DFT results

CdGeTeO₆ (space group No. 149), (11-20) facet, 5.1 Å thick film | MACE-MPA-0 (machine-learned potential) | E_surf: 0.99 J m⁻²
AgInZrTe₃ (space group No. 11), (010) facet, 10.2 Å thick film | DFT (PBEsol) | E_surf: 0.46 J m⁻²
Y2Sb (space group I4/mmm), (100) surface, 8.7 Å film | HISS+SOC (remark: doubtful: it includes the strain energy of another functional's geometry) | E_surf: 0.94 J m⁻²
ZB indium phosphide, (110) facet, 10.4 Å thick film | r2SCAN+SOC (remark: doubtful: it includes the strain energy of another functional's geometry) | E_surf: 0.73 J m⁻² [observed: surface energy 0.86 J/m² ((110) face, fracture surface energy)]